Computed values

PBEsol on r2SCAN geometries run on Pd atom dissolved interstitially in amorphous Zr41Si11N48, relaxed from the largest voids, site-averaged (remark: the same calculation in r2SCAN missed its lab check; a learned potential made the glass; some hops end in hardly any well; some hops don't start from their lowest state; single hops understate the barrier to diffusion) finished: activation energy of the lowest-barrier elementary jump = 1.14 eV, transition-state solution energy for the easiest hop, relative to bulk palladium = 0.89 eV
r²SCAN run on Sn atom dissolved interstitially in amorphous Ni55W45, relaxed from the largest voids, site-averaged (remark: this method missed its lab check; a learned potential made the glass; other atoms move most in some hops; single hops understate the barrier to diffusion) finished: activation energy of the lowest-barrier elementary jump = 2.18 eV
r²SCAN run on Au atom dissolved interstitially in amorphous Ru80P20, relaxed from the largest voids, site-averaged (remark: this method missed its lab check; a learned potential made the glass; other atoms move most in some hops; single hops understate the barrier to diffusion) finished: activation energy of the lowest-barrier elementary jump = 1.61 eV
r²SCAN run on B atom dissolved interstitially in amorphous Hf41Si11N48, relaxed from the largest voids, site-averaged (remark: this method missed its lab check; a learned potential made the glass; single hops understate the barrier to diffusion) finished: activation energy of the lowest-barrier elementary jump = 0.84 eV, transition-state solution energy for the easiest hop, relative to bulk boron = 1.40 eV
r²SCAN run on Ga atom dissolved interstitially in amorphous Ta50C25N25, relaxed from the largest voids, site-averaged (remark: this method missed its lab check; a learned potential made the glass; the glass settled further at some sites; single hops understate the barrier to diffusion) finished: activation energy of the lowest-barrier elementary jump = 2.29 eV, transition-state solution energy for the easiest hop, relative to bulk gallium = 3.14 eV
r²SCAN run on B atom dissolved interstitially in amorphous Ta40W35Si25, relaxed from the largest voids, site-averaged (remark: this method missed its lab check; a learned potential made the glass; the glass settled further at some sites; single hops understate the barrier to diffusion) finished: activation energy of the lowest-barrier elementary jump = 0.93 eV, transition-state solution energy for the easiest hop, relative to bulk boron = 0.40 eV
RPBE on r2SCAN geometries run on B atom dissolved interstitially in amorphous W4N, relaxed from the largest voids, site-averaged (remark: the same calculation in r2SCAN missed its lab check; a learned potential made the glass; single hops understate the barrier to diffusion) finished: activation energy of the lowest-barrier elementary jump = 0.91 eV, transition-state solution energy for the easiest hop, relative to bulk boron = 0.88 eV
RPBE on r2SCAN geometries run on an extra Pt atom in amorphous Ir45Ta55, relaxed from the largest voids, mean over sites (remark: the same calculation in r2SCAN missed its lab check; a learned potential made the glass; single hops understate the barrier to diffusion) finished: activation energy of the lowest-barrier elementary jump = 1.32 eV
RPBE on r2SCAN geometries run on B atom dissolved interstitially in amorphous Ta75Si25, relaxed from the largest voids, site-averaged (remark: the same calculation in r2SCAN missed its lab check; a learned potential made the glass; single hops understate the barrier to diffusion) finished: activation energy of the lowest-barrier elementary jump = 1.30 eV, transition-state solution energy for the easiest hop, relative to bulk boron = 0.67 eV
RPBE on r2SCAN geometries run on an extra In atom in amorphous Hf41Si11N48, relaxed from the largest voids, mean over sites (remark: the same calculation in r2SCAN missed its lab check; a learned potential made the glass; single hops understate the barrier to diffusion) finished: activation energy of the lowest-barrier elementary jump = 1.60 eV, transition-state solution energy for the easiest hop, relative to bulk indium = 3.22 eV
PBEsol on r2SCAN geometries run on an extra Cu atom in amorphous W4N, relaxed from the largest voids, mean over sites (remark: the same calculation in r2SCAN missed its lab check; a learned potential made the glass; single hops understate the barrier to diffusion) finished: activation energy of the lowest-barrier elementary jump = 1.59 eV
PBEsol on r2SCAN geometries run on an extra Nb atom in amorphous TiN, relaxed from the largest voids, mean over sites (remark: the same calculation in r2SCAN missed its lab check; a learned potential made the glass; the glass settled further at some sites; some hops don't start from their lowest state; single hops understate the barrier to diffusion) finished: activation energy of the lowest-barrier elementary jump = 2.22 eV, transition-state solution energy for the easiest hop, relative to bulk niobium = 2.31 eV
r²SCAN run on Zr atom dissolved interstitially in amorphous Hf41Si11N48, relaxed from the largest voids, site-averaged (remark: this method missed its lab check; a learned potential made the glass; some hops end in hardly any well; single hops understate the barrier to diffusion) finished: activation energy of the lowest-barrier elementary jump = 1.33 eV, transition-state solution energy for the easiest hop, relative to bulk zirconium = 1.38 eV
PBEsol on r2SCAN geometries run on Pt atom dissolved interstitially in amorphous Ru72B28, relaxed from the largest voids, site-averaged (remark: the same calculation in r2SCAN missed its lab check; a learned potential made the glass; other atoms move most in some hops; single hops understate the barrier to diffusion) finished: activation energy of the lowest-barrier elementary jump = 1.93 eV
RPBE on r2SCAN geometries run on an extra B atom in amorphous ZrB2, relaxed from the largest voids, mean over sites (remark: the same calculation in r2SCAN missed its lab check; a learned potential made the glass; single hops understate the barrier to diffusion) finished: activation energy of the lowest-barrier elementary jump = 1.12 eV, transition-state solution energy for the easiest hop, relative to bulk boron = 0.81 eV
PBEsol on r2SCAN geometries run on In atom dissolved interstitially in amorphous Ru50Ti50, relaxed from the largest voids, site-averaged (remark: the same calculation in r2SCAN missed its lab check; a learned potential made the glass; some hops end in hardly any well; single hops understate the barrier to diffusion) finished: activation energy of the lowest-barrier elementary jump = 1.14 eV
PBEsol on r2SCAN geometries run on Hf atom dissolved interstitially in amorphous Ta39Al14N47, relaxed from the largest voids, site-averaged (remark: the same calculation in r2SCAN missed its lab check; a learned potential made the glass; single hops understate the barrier to diffusion) finished: activation energy of the lowest-barrier elementary jump = 2.17 eV, transition-state solution energy for the easiest hop, relative to bulk hafnium = 1.82 eV
RPBE on r2SCAN geometries run on an extra Be atom in amorphous Ta40W35Si25, relaxed from the largest voids, mean over sites (remark: the same calculation in r2SCAN missed its lab check; a learned potential made the glass; the glass settled further at some sites; single hops understate the barrier to diffusion) finished: activation energy of the lowest-barrier elementary jump = 1.36 eV, transition-state solution energy for the easiest hop, relative to bulk beryllium = 1.26 eV
RPBE on r2SCAN geometries run on an extra Y atom in amorphous Ir45Ta55, relaxed from the largest voids, mean over sites (remark: the same calculation in r2SCAN missed its lab check; a learned potential made the glass; single hops understate the barrier to diffusion) finished: activation energy of the lowest-barrier elementary jump = 2.92 eV
RPBE on r2SCAN geometries run on Na atom dissolved interstitially in amorphous Ni60Nb40, relaxed from the largest voids, site-averaged (remark: the same calculation in r2SCAN missed its lab check; a learned potential made the glass; single hops understate the barrier to diffusion) finished: activation energy of the lowest-barrier elementary jump = 1.96 eV
r²SCAN run on Hf atom dissolved interstitially in amorphous MoN, relaxed from the largest voids, site-averaged (remark: this method missed its lab check; a learned potential made the glass; single hops understate the barrier to diffusion) finished: activation energy of the lowest-barrier elementary jump = 1.78 eV, transition-state solution energy for the easiest hop, relative to bulk hafnium = -0.43 eV
r²SCAN run on Na atom dissolved interstitially in amorphous Ni50Zr50, relaxed from the largest voids, site-averaged (remark: this method missed its lab check; a learned potential made the glass; other atoms move most in some hops; single hops understate the barrier to diffusion) finished: activation energy of the lowest-barrier elementary jump = 1.01 eV
PBEsol on r2SCAN geometries run on Ti atom dissolved interstitially in amorphous Ru72B28, relaxed from the largest voids, site-averaged (remark: the same calculation in r2SCAN missed its lab check; a learned potential made the glass; other atoms move most in some hops; single hops understate the barrier to diffusion) finished: activation energy of the lowest-barrier elementary jump = 1.79 eV
RPBE on r2SCAN geometries run on Mg atom dissolved interstitially in amorphous Ta75Si25, relaxed from the largest voids, site-averaged (remark: the same calculation in r2SCAN missed its lab check; a learned potential made the glass; other atoms move most in some hops; single hops understate the barrier to diffusion) finished: activation energy of the lowest-barrier elementary jump = 0.98 eV, transition-state solution energy for the easiest hop, relative to bulk magnesium = 3.35 eV
RPBE on r2SCAN geometries run on Sb atom dissolved interstitially in amorphous TiSi, relaxed from the largest voids, site-averaged (remark: the same calculation in r2SCAN missed its lab check; a learned potential made the glass; single hops understate the barrier to diffusion) finished: activation energy of the lowest-barrier elementary jump = 1.55 eV, transition-state solution energy for the easiest hop, relative to bulk antimony = 2.68 eV
PBEsol on r2SCAN geometries run on Si atom dissolved interstitially in amorphous Mo2C, relaxed from the largest voids, site-averaged (remark: the same calculation in r2SCAN missed its lab check; a learned potential made the glass; other atoms move most in some hops; some hops don't start from their lowest state; single hops understate the barrier to diffusion) finished: activation energy of the lowest-barrier elementary jump = 1.15 eV, transition-state solution energy for the easiest hop, relative to bulk silicon = 1.35 eV